Calculated properties

[rev-vdW-DF2] reaction CoO(Cp)* → CoO* + (Cp)* on Co(0001) (remark: the saddle has no imaginary mode on a rigid slab; the barrier may be far too high, as the path may not begin at the reactant's lowest pose): breaking Co-C bond distance at the TS = 3.44 Å, net QTAIM charge on the adsorbate in the transition state = -1.17 e, ZPE(TS) − ZPE(reactant state) = -0.13 eV
[rev-vdW-DF2] the reaction Co(C2H5)Cl* → CoCl* + C2H5* on Al/Co-terminated CoAl(110): breaking Co-C bond distance at the TS = 2.35 Å, magnitude of the TS imaginary frequency with the slab atoms held fixed = 79 cm^-1, net QTAIM charge on the adsorbate in the transition state = -0.71 e, ZPE(TS) − ZPE(reactant state) = -0.03 eV
[rev-vdW-DF2] Co(CH₂CHCH₂)(CO)* → Co(CO)* + CH₂CHCH₂* on Si-terminated CoSi₂(111): breaking Co-C bond distance at the TS = 3.02 Å, magnitude of the TS imaginary frequency with the slab atoms held fixed = 69 cm^-1, net QTAIM charge on the adsorbate in the transition state = -0.76 e, ZPE(TS) − ZPE(reactant state) = -0.02 eV